{"formula": "amorphous In-Ga-O with In:Ga = 2:1", "case": "O atom (bonded to 4 In; 3.66 Å from the defect) at interstitial H (charge -1; as a hydroxyl; nearest metals Ga at 2.5 Å, In at 2.7 Å, In at 2.8 Å, In at 3.0 Å and In at 3.1 Å)", "xc": "r2SCAN", "remark": "not checked against measurements; a learned potential made the glass; it may ionize in a larger cell; metals trap two of the electrons, and in HSE06 such forms are almost never as stable as charge +1; includes a lasting rearrangement of the glass; without the cell's charged background, about 0.2 eV higher per unit of positive charge; with the core hole its sign may differ", "O 1s binding energy shift in the initial-state approximation, relative to the O mean in the pristine film [eV]": 0.38, "initial-state oxygen 1s core-electron binding energy minus that of the same atom without the defect [eV]": -0.02}
{"formula": "a-In–Ga–Zn–O with cation ratio In:Ga:Zn = 2:1:2", "case": "O atom (bonded to 1 In and 2 Zn; to 1 In, 1 Ga and 2 Zn without the defect; 3.25 Å from the defect) at an O vacancy (charge 0; the missing O was bonded to 1 Ga and 3 Zn; nearest metals Zn at 1.2 Å, Ga at 1.9 Å, Zn at 2.3 Å, Zn at 2.6 Å and Zn at 3.6 Å)", "xc": "r2SCAN", "remark": "not checked against measurements; a learned potential made the glass; with the core hole its sign may differ", "O 1s binding energy shift in the initial-state approximation, relative to the O mean in the pristine film [eV]": -0.07, "initial-state oxygen 1s core-electron binding energy minus that of the same atom without the defect [eV]": -0.39}
{"formula": "amorphous Ga-Zn-O with Ga:Zn = 1:5", "case": "O atom (bonded to 1 Ga and 3 Zn; 4.00 Å from the defect) at interstitial H (charge -1; as H on metal; nearest metals Zn at 1.7 Å, Zn at 1.7 Å, Zn at 2.2 Å, Zn at 2.8 Å and Zn at 3.4 Å)", "xc": "r2SCAN", "remark": "not checked against measurements; a learned potential made the glass; usually not the lowest form at this charge; without the cell's charged background, about 0.2 eV higher per unit of positive charge; with the core hole its sign may differ", "O 1s binding energy shift in the initial-state approximation, relative to the O mean in the pristine film [eV]": 0.37, "initial-state oxygen 1s core-electron binding energy minus that of the same atom without the defect [eV]": 0.03}
{"formula": "a-In–Ga–Zn–O with cation ratio In:Ga:Zn = 1:2:1", "case": "O atom (neighbours Ga at 1.86 Å (which has 4 O), Zn at 2.08 Å (4 O), In at 2.15 Å (6 O), In at 2.42 Å (6 O); 2.62 Å from the defect) at an O vacancy holding one H (charge +1; as H on metal; the missing O was bonded to 1 In and 2 Ga; nearest metals Ga at 1.8 Å, In at 2.3 Å, Zn at 2.8 Å, Zn at 2.8 Å and Zn at 3.1 Å)", "xc": "r2SCAN", "remark": "not checked against measurements; a learned potential made the glass; without the cell's charged background, about 0.2 eV higher per unit of positive charge; with the core hole its sign may differ", "O 1s binding energy shift in the initial-state approximation, relative to the O mean in the pristine film [eV]": 0.19, "initial-state oxygen 1s core-electron binding energy minus that of the same atom without the defect [eV]": 0.27}
{"formula": "amorphous In-Zn-O with In:Zn = 1:2", "case": "O atom (bonded to 2 In and 1 Zn; to 2 In and 2 Zn without the defect; 1.61 Å from the defect) at interstitial H (charge +1; as a hydroxyl; nearest metals Zn at 2.3 Å, In at 2.7 Å, Zn at 2.8 Å, In at 2.9 Å and Zn at 3.0 Å)", "xc": "r2SCAN", "remark": "not checked against measurements; a learned potential made the glass; includes a lasting rearrangement of the glass; without the cell's charged background, about 0.2 eV higher per unit of positive charge; with the core hole its sign may differ", "O 1s binding energy shift in the initial-state approximation, relative to the O mean in the pristine film [eV]": -0.42, "initial-state oxygen 1s core-electron binding energy minus that of the same atom without the defect [eV]": -0.45}
{"formula": "amorphous In-Ga oxide (In:Ga = 1:2)", "case": "O atom (neighbours Ga at 1.78 Å (which has 4 O), Ga at 1.79 Å (4 O); 3.12 Å from the defect) at an O vacancy (charge +2; the missing O was bonded to 2 In and 1 Ga; nearest metals In at 2.2 Å, In at 2.3 Å, Ga at 2.8 Å, Ga at 3.3 Å and Ga at 3.5 Å)", "xc": "r2SCAN", "remark": "not checked against measurements; a learned potential made the glass; includes a lasting rearrangement of the glass; without the cell's charged background, about 0.2 eV higher per unit of positive charge; with the core hole its sign may differ", "O 1s binding energy shift in the initial-state approximation, relative to the O mean in the pristine film [eV]": -0.51, "initial-state oxygen 1s core-electron binding energy minus that of the same atom without the defect [eV]": -1.16}
{"formula": "amorphous In-Zn-O with In:Zn = 2:1", "case": "O atom (bonded to 2 In and 2 Zn; 3.28 Å from the defect) at an O vacancy holding one H (charge +1; as H on metal; the missing O was bonded to 1 In and 2 Zn; nearest metals Zn at 1.9 Å, In at 1.9 Å, Zn at 2.4 Å, In at 3.4 Å and In at 3.5 Å)", "xc": "r2SCAN", "remark": "not checked against measurements; a learned potential made the glass; without the cell's charged background, about 0.2 eV higher per unit of positive charge; with the core hole its sign may differ", "O 1s binding energy shift in the initial-state approximation, relative to the O mean in the pristine film [eV]": -0.21, "initial-state oxygen 1s core-electron binding energy minus that of the same atom without the defect [eV]": 0.02}
{"formula": "amorphous In-Ga oxide (In:Ga = 1:5)", "case": "O atom (bonded to 2 In and 2 Ga; 2.68 Å from the defect) at an O vacancy holding two H (charge 0; as two H on metals; the missing O was bonded to 3 Ga; nearest metals Ga at 2.0 Å, Ga at 2.1 Å, Ga at 2.5 Å, Ga at 3.4 Å and In at 3.5 Å)", "xc": "r2SCAN", "remark": "not checked against measurements; a learned potential made the glass; with the core hole its sign may differ", "O 1s binding energy shift in the initial-state approximation, relative to the O mean in the pristine film [eV]": -0.20, "initial-state oxygen 1s core-electron binding energy minus that of the same atom without the defect [eV]": -0.12}
{"formula": "amorphous Ga-Zn-O with Ga:Zn = 1:1", "case": "O atom (bonded to 1 Ga and 2 Zn; 2.60 Å from the defect) at interstitial H (charge -1; as H on metal; nearest metals Zn at 1.6 Å, Zn at 2.0 Å, Zn at 3.2 Å, Ga at 3.2 Å and Zn at 3.5 Å)", "xc": "r2SCAN", "remark": "not checked against measurements; a learned potential made the glass; usually not the lowest form at this charge; without the cell's charged background, about 0.2 eV higher per unit of positive charge; with the core hole its sign may differ", "O 1s binding energy shift in the initial-state approximation, relative to the O mean in the pristine film [eV]": -0.46, "initial-state oxygen 1s core-electron binding energy minus that of the same atom without the defect [eV]": -0.18}
{"formula": "a-In–Ga–Zn–O with cation ratio In:Ga:Zn = 2:1:1", "case": "O atom (bonded to 2 In and 1 Ga; 3.18 Å from the defect) at an O vacancy with one H 3.7 Å away (charge -1; as H on metal; the missing O was bonded to 1 In, 1 Ga and 1 Zn; the metals nearest to the vacant site are In at 2.2 Å, In at 2.6 Å, Ga at 3.3 Å, Zn at 3.6 Å and Ga at 3.8 Å)", "xc": "r2SCAN", "remark": "not checked against measurements; a learned potential made the glass; it may ionize in a larger cell; metals trap two of the electrons, and in HSE06 such forms are almost never as stable as charge +1; includes a lasting rearrangement of the glass; without the cell's charged background, about 0.2 eV higher per unit of positive charge; with the core hole its sign may differ", "O 1s binding energy shift in the initial-state approximation, relative to the O mean in the pristine film [eV]": -0.34, "initial-state oxygen 1s core-electron binding energy minus that of the same atom without the defect [eV]": -0.10}
{"formula": "amorphous In-Zn-O with In:Zn = 5:1", "case": "O atom (bonded to 4 In; 2.78 Å from the defect) at an O vacancy (charge +2; the missing O was bonded to 4 In; nearest metals In at 2.1 Å, In at 2.4 Å, In at 2.6 Å, In at 3.1 Å and In at 3.1 Å)", "xc": "r2SCAN", "remark": "not checked against measurements; a learned potential made the glass; without the cell's charged background, about 0.2 eV higher per unit of positive charge; with the core hole its sign may differ", "O 1s binding energy shift in the initial-state approximation, relative to the O mean in the pristine film [eV]": 0.45, "initial-state oxygen 1s core-electron binding energy minus that of the same atom without the defect [eV]": 0.49}
{"formula": "a-Ga2O3", "case": "O atom (bonded to 3 Ga; 2.79 Å from the defect) at interstitial H (charge +1; as a hydroxyl; nearest metals Ga at 2.5 Å, Ga at 2.5 Å, Ga at 2.8 Å, Ga at 2.9 Å and Ga at 3.2 Å)", "xc": "r2SCAN", "remark": "not checked against measurements; a learned potential made the glass; includes a lasting rearrangement of the glass; without the cell's charged background, about 0.2 eV higher per unit of positive charge; with the core hole its sign may differ", "O 1s binding energy shift in the initial-state approximation, relative to the O mean in the pristine film [eV]": 0.38, "initial-state oxygen 1s core-electron binding energy minus that of the same atom without the defect [eV]": 0.04}
{"formula": "a-In–Ga–Zn–O with cation ratio In:Ga:Zn = 2:1:3", "case": "O atom (bonded to 2 Ga and 1 Zn; 3.23 Å from the defect) at an O vacancy (charge +2; the missing O was bonded to 2 In and 2 Zn; nearest metals Zn at 2.1 Å, In at 2.3 Å, In at 2.3 Å, Zn at 2.4 Å and Zn at 3.5 Å)", "xc": "r2SCAN", "remark": "not checked against measurements; a learned potential made the glass; without the cell's charged background, about 0.2 eV higher per unit of positive charge; with the core hole its sign may differ", "O 1s binding energy shift in the initial-state approximation, relative to the O mean in the pristine film [eV]": -0.08, "initial-state oxygen 1s core-electron binding energy minus that of the same atom without the defect [eV]": 0.18}
{"formula": "a-In–Ga–Zn–O with cation ratio In:Ga:Zn = 1:3:6", "case": "O atom (neighbours Ga at 1.84 Å (which has 4 O), Zn at 1.91 Å (4 O), Zn at 2.07 Å (4 O); 2.6 Å from the defect) at interstitial H (charge -1; as H on metal; nearest metals Zn at 1.6 Å, Zn at 1.8 Å, Ga at 2.5 Å, Zn at 3.1 Å and Zn at 3.3 Å)", "xc": "r2SCAN", "remark": "not checked against measurements; a learned potential made the glass; usually not the lowest form at this charge; without the cell's charged background, about 0.2 eV higher per unit of positive charge; with the core hole its sign may differ", "O 1s binding energy shift in the initial-state approximation, relative to the O mean in the pristine film [eV]": -0.39, "initial-state oxygen 1s core-electron binding energy minus that of the same atom without the defect [eV]": -0.84}
{"formula": "amorphous Ga-Zn-O with Ga:Zn = 2:1", "case": "O atom (bonded to 1 Ga and 2 Zn; 3.48 Å from the defect) at an O vacancy holding one H (charge +1; as H on metal; the missing O was bonded to 2 Ga and 2 Zn; nearest metals Ga at 2.2 Å, Zn at 2.4 Å, Ga at 2.4 Å, Zn at 2.6 Å and Ga at 3.5 Å)", "xc": "r2SCAN", "remark": "not checked against measurements; a learned potential made the glass; without the cell's charged background, about 0.2 eV higher per unit of positive charge; with the core hole its sign may differ", "O 1s binding energy shift in the initial-state approximation, relative to the O mean in the pristine film [eV]": -0.56, "initial-state oxygen 1s core-electron binding energy minus that of the same atom without the defect [eV]": -0.25}
{"formula": "low-density a-InGaZnO4 model with ρ = 5.53 g·cm⁻³", "case": "O atom (bonded to 3 In and 1 Zn; 3.80 Å from the defect) at an O vacancy with one H 2.5 Å away (charge -1; as H on metal; the missing O was bonded to 4 In; the metals nearest to the vacant site are In at 1.9 Å, In at 2.0 Å, In at 2.5 Å, In at 2.7 Å and Ga at 3.6 Å)", "xc": "r2SCAN", "remark": "not checked against measurements; a learned potential made the glass; metals trap two of the electrons, and in HSE06 such forms are almost never as stable as charge +1; includes a lasting rearrangement of the glass; without the cell's charged background, about 0.2 eV higher per unit of positive charge; with the core hole its sign may differ", "O 1s binding energy shift in the initial-state approximation, relative to the O mean in the pristine film [eV]": -0.37, "initial-state oxygen 1s core-electron binding energy minus that of the same atom without the defect [eV]": 0.00}
{"formula": "amorphous Ga-Zn-O with Ga:Zn = 5:1", "case": "O atom (bonded to 3 Ga; 3.16 Å from the defect) at an O vacancy holding one H (charge -1; as H on metal; the missing O was bonded to 2 Ga and 1 Zn; nearest metals Ga at 1.6 Å, Ga at 1.6 Å, Zn at 2.3 Å, Ga at 2.9 Å and Ga at 3.1 Å)", "xc": "r2SCAN", "remark": "not checked against measurements; a learned potential made the glass; metals trap two of the electrons; without the cell's charged background, about 0.2 eV higher per unit of positive charge; with the core hole its sign may differ", "O 1s binding energy shift in the initial-state approximation, relative to the O mean in the pristine film [eV]": -0.88, "initial-state oxygen 1s core-electron binding energy minus that of the same atom without the defect [eV]": -0.57}
{"formula": "amorphous In-Ga-O with In:Ga = 3:1", "case": "O atom (bonded to 3 In; 2.56 Å from the defect) at interstitial H (charge +1; as a hydroxyl; nearest metals In at 2.7 Å, In at 2.7 Å, In at 2.8 Å, In at 2.9 Å and In at 3.0 Å)", "xc": "r2SCAN", "remark": "not checked against measurements; a learned potential made the glass; includes a lasting rearrangement of the glass; without the cell's charged background, about 0.2 eV higher per unit of positive charge; with the core hole its sign may differ", "O 1s binding energy shift in the initial-state approximation, relative to the O mean in the pristine film [eV]": -0.62, "initial-state oxygen 1s core-electron binding energy minus that of the same atom without the defect [eV]": -0.06}
{"formula": "amorphous In-Ga-O with In:Ga = 1:1", "case": "O atom (bonded to 1 In and 2 Ga; 3.30 Å from the defect) at an O vacancy with one H 2.5 Å away (charge -1; as H on metal; the missing O was bonded to 3 In; the metals nearest to the vacant site are In at 1.6 Å, In at 1.9 Å, In at 2.2 Å, Ga at 3.2 Å and In at 3.5 Å)", "xc": "r2SCAN", "remark": "not checked against measurements; a learned potential made the glass; metals trap two of the electrons, and in HSE06 such forms are almost never as stable as charge +1; without the cell's charged background, about 0.2 eV higher per unit of positive charge; with the core hole its sign may differ", "O 1s binding energy shift in the initial-state approximation, relative to the O mean in the pristine film [eV]": 0.20, "initial-state oxygen 1s core-electron binding energy minus that of the same atom without the defect [eV]": -0.34}
{"formula": "a-In–Ga–Zn–O with cation ratio In:Ga:Zn = 5:1:3", "case": "O atom (bonded to 2 In and 2 Zn; to 1 In and 2 Zn without the defect; 3.49 Å from the defect) at an O vacancy with one H 3.0 Å away (charge -1; as H on metal; the missing O was bonded to 1 Ga and 2 Zn; the metals nearest to the vacant site are Ga at 1.6 Å, Zn at 1.7 Å, Zn at 2.0 Å, Zn at 3.0 Å and Zn at 3.2 Å)", "xc": "r2SCAN", "remark": "not checked against measurements; a learned potential made the glass; it may ionize in a larger cell; metals trap two of the electrons, and in HSE06 such forms are almost never as stable as charge +1; without the cell's charged background, about 0.2 eV higher per unit of positive charge; with the core hole its sign may differ", "O 1s binding energy shift in the initial-state approximation, relative to the O mean in the pristine film [eV]": -0.46, "initial-state oxygen 1s core-electron binding energy minus that of the same atom without the defect [eV]": 0.12}
{"formula": "amorphous In-Ga-Zn oxide (In:Ga:Zn = 1:4:1)", "case": "O atom (bonded to 1 In, 1 Ga and 2 Zn; 3.43 Å from the defect) at an O vacancy holding one H (charge +1; as H on metal; the missing O was bonded to 2 Ga; nearest metals Ga at 1.8 Å, Ga at 2.4 Å, Zn at 2.7 Å, Ga at 2.9 Å and Zn at 3.0 Å)", "xc": "r2SCAN", "remark": "not checked against measurements; a learned potential made the glass; without the cell's charged background, about 0.2 eV higher per unit of positive charge; with the core hole its sign may differ", "O 1s binding energy shift in the initial-state approximation, relative to the O mean in the pristine film [eV]": -0.31, "initial-state oxygen 1s core-electron binding energy minus that of the same atom without the defect [eV]": 0.17}
{"formula": "amorphous Ga-Zn-O with Ga:Zn = 1:2", "case": "O atom (bonded to 3 Ga; 3.81 Å from the defect) at interstitial H (charge -1; as a hydroxyl; nearest metals Ga at 2.5 Å, Zn at 2.6 Å, Zn at 2.7 Å, Zn at 2.8 Å and Ga at 2.8 Å)", "xc": "r2SCAN", "remark": "not checked against measurements; a learned potential made the glass; metals trap two of the electrons, and in HSE06 such forms are almost never as stable as charge +1; without the cell's charged background, about 0.2 eV higher per unit of positive charge; with the core hole its sign may differ", "O 1s binding energy shift in the initial-state approximation, relative to the O mean in the pristine film [eV]": 0.71, "initial-state oxygen 1s core-electron binding energy minus that of the same atom without the defect [eV]": -0.21}
{"formula": "a-In2O3", "case": "O atom (bonded to 3 In; 2.70 Å from the defect) at interstitial H (charge -1; as H on metal; nearest metals In at 1.9 Å, In at 2.8 Å, In at 2.8 Å, In at 3.1 Å and In at 3.5 Å)", "xc": "r2SCAN", "remark": "not checked against measurements; a learned potential made the glass; usually not the lowest form at this charge; without the cell's charged background, about 0.2 eV higher per unit of positive charge; with the core hole its sign may differ", "O 1s binding energy shift in the initial-state approximation, relative to the O mean in the pristine film [eV]": -0.11, "initial-state oxygen 1s core-electron binding energy minus that of the same atom without the defect [eV]": -0.08}
{"formula": "a-In–Ga–Zn–O with cation ratio In:Ga:Zn = 1:3:2", "case": "O atom (neighbours Zn at 1.83 Å (which has 4 O), Ga at 1.83 Å (4 O), Zn at 1.92 Å (4 O); 2.37 Å from the defect) at an O vacancy with one H 2.6 Å away (charge -1; as H on metal; the missing O was bonded to 1 Ga and 3 Zn; the metals nearest to the vacant site are Ga at 1.5 Å, Zn at 1.7 Å, Zn at 1.8 Å, Zn at 3.0 Å and Ga at 3.3 Å)", "xc": "r2SCAN", "remark": "not checked against measurements; a learned potential made the glass; metals trap two of the electrons, and in HSE06 such forms are almost never as stable as charge +1; without the cell's charged background, about 0.2 eV higher per unit of positive charge; with the core hole its sign may differ", "O 1s binding energy shift in the initial-state approximation, relative to the O mean in the pristine film [eV]": -0.76, "initial-state oxygen 1s core-electron binding energy minus that of the same atom without the defect [eV]": -1.01}
{"formula": "amorphous In-Ga-Zn oxide (In:Ga:Zn = 5:1:6)", "case": "O atom (bonded to 4 Zn; 3.93 Å from the defect) at interstitial H (charge -1; as H on metal; nearest metals In at 1.8 Å, Ga at 2.2 Å, Zn at 2.6 Å, Zn at 2.7 Å and Ga at 2.9 Å)", "xc": "r2SCAN", "remark": "not checked against measurements; a learned potential made the glass; usually not the lowest form at this charge; without the cell's charged background, about 0.2 eV higher per unit of positive charge; with the core hole its sign may differ", "O 1s binding energy shift in the initial-state approximation, relative to the O mean in the pristine film [eV]": 0.65, "initial-state oxygen 1s core-electron binding energy minus that of the same atom without the defect [eV]": -0.01}
{"formula": "a-In–Ga–Zn–O with cation ratio In:Ga:Zn = 4:1:1", "case": "O atom (bonded to 4 In; 2.66 Å from the defect) at an O vacancy holding two H (charge 0; as two H on metals; the missing O was bonded to 3 In; nearest metals In at 2.1 Å, In at 2.2 Å, In at 2.2 Å, In at 3.0 Å and In at 3.4 Å)", "xc": "r2SCAN", "remark": "not checked against measurements; a learned potential made the glass; with the core hole its sign may differ", "O 1s binding energy shift in the initial-state approximation, relative to the O mean in the pristine film [eV]": -0.05, "initial-state oxygen 1s core-electron binding energy minus that of the same atom without the defect [eV]": -0.20}
{"formula": "a-In–Ga–Zn–O with cation ratio In:Ga:Zn = 3:2:1", "case": "O atom (bonded to 1 In and 2 Ga; 3.91 Å from the defect) at interstitial H (charge +1; as a hydroxyl; nearest metals Ga at 2.4 Å, Zn at 2.4 Å, Zn at 2.6 Å, In at 2.6 Å and In at 2.7 Å)", "xc": "r2SCAN", "remark": "not checked against measurements; a learned potential made the glass; without the cell's charged background, about 0.2 eV higher per unit of positive charge; with the core hole its sign may differ", "O 1s binding energy shift in the initial-state approximation, relative to the O mean in the pristine film [eV]": -0.40, "initial-state oxygen 1s core-electron binding energy minus that of the same atom without the defect [eV]": 0.10}
{"formula": "a-In–Ga–Zn–O with cation ratio In:Ga:Zn = 3:1:2", "case": "O atom (neighbours Ga at 1.93 Å (which has 5 O), In at 2.18 Å (6 O), In at 2.20 Å (6 O), In at 2.23 Å (5 O); 3.97 Å from the defect) at an O vacancy with one H 2.0 Å away (charge -1; as H on metal; the missing O was bonded to 3 In; the metals nearest to the vacant site are In at 1.7 Å, In at 1.7 Å, In at 2.2 Å, Ga at 3.6 Å and Ga at 3.6 Å)", "xc": "r2SCAN", "remark": "not checked against measurements; a learned potential made the glass; metals trap two of the electrons, and in HSE06 such forms are almost never as stable as charge +1; without the cell's charged background, about 0.2 eV higher per unit of positive charge; with the core hole its sign may differ", "O 1s binding energy shift in the initial-state approximation, relative to the O mean in the pristine film [eV]": -0.34, "initial-state oxygen 1s core-electron binding energy minus that of the same atom without the defect [eV]": -0.52}
{"formula": "amorphous In-Zn oxide (In:Zn = 1:5)", "case": "O atom (bonded to 4 Zn; 2.76 Å from the defect) at interstitial H (charge -1; as a hydroxyl; nearest metals Zn at 2.4 Å, Zn at 2.4 Å, In at 2.6 Å, Zn at 2.7 Å and In at 2.9 Å)", "xc": "r2SCAN", "remark": "not checked against measurements; a learned potential made the glass; it may ionize in a larger cell; metals trap two of the electrons, and in HSE06 such forms are almost never as stable as charge +1; without the cell's charged background, about 0.2 eV higher per unit of positive charge; with the core hole its sign may differ", "O 1s binding energy shift in the initial-state approximation, relative to the O mean in the pristine film [eV]": 0.10, "initial-state oxygen 1s core-electron binding energy minus that of the same atom without the defect [eV]": 0.01}
{"formula": "amorphous In-Zn-O with In:Zn = 1:3", "case": "O atom (bonded to 2 In and 2 Zn; to 1 In and 2 Zn without the defect; 3.99 Å from the defect) at an O vacancy holding two H (charge 0; as two H on metals; the missing O was bonded to 1 In and 3 Zn; nearest metals In at 2.0 Å, Zn at 2.1 Å, Zn at 2.1 Å, Zn at 2.3 Å and In at 3.3 Å)", "xc": "r2SCAN", "remark": "not checked against measurements; a learned potential made the glass; with the core hole its sign may differ", "O 1s binding energy shift in the initial-state approximation, relative to the O mean in the pristine film [eV]": -0.35, "initial-state oxygen 1s core-electron binding energy minus that of the same atom without the defect [eV]": -0.03}
{"formula": "a-In–Ga–Zn–O with cation ratio In:Ga:Zn = 2:3:1", "case": "O atom (bonded to 2 In and 1 Ga; 3.70 Å from the defect) at an O vacancy with one H 2.5 Å away (charge -1; as H on metal; the missing O was bonded to 2 Ga and 1 Zn; the metals nearest to the vacant site are Ga at 1.4 Å, Zn at 1.6 Å, Ga at 2.9 Å, Ga at 3.4 Å and Zn at 3.4 Å)", "xc": "r2SCAN", "remark": "not checked against measurements; a learned potential made the glass; metals trap two of the electrons, and in HSE06 such forms are almost never as stable as charge +1; without the cell's charged background, about 0.2 eV higher per unit of positive charge; with the core hole its sign may differ", "O 1s binding energy shift in the initial-state approximation, relative to the O mean in the pristine film [eV]": -0.50, "initial-state oxygen 1s core-electron binding energy minus that of the same atom without the defect [eV]": -0.11}
{"formula": "a-In–Ga–Zn–O with cation ratio In:Ga:Zn = 1:1:4", "case": "O atom (bonded to 1 In and 2 Ga; 2.86 Å from the defect) at an O vacancy with one H 3.0 Å away (charge -1; as H on metal; the missing O was bonded to 1 In and 2 Zn; the metals nearest to the vacant site are In at 1.5 Å, Zn at 1.7 Å, Zn at 2.6 Å, Ga at 3.1 Å and Zn at 3.1 Å)", "xc": "r2SCAN", "remark": "not checked against measurements; a learned potential made the glass; metals trap two of the electrons, and in HSE06 such forms are almost never as stable as charge +1; without the cell's charged background, about 0.2 eV higher per unit of positive charge; with the core hole its sign may differ", "O 1s binding energy shift in the initial-state approximation, relative to the O mean in the pristine film [eV]": -0.06, "initial-state oxygen 1s core-electron binding energy minus that of the same atom without the defect [eV]": 0.05}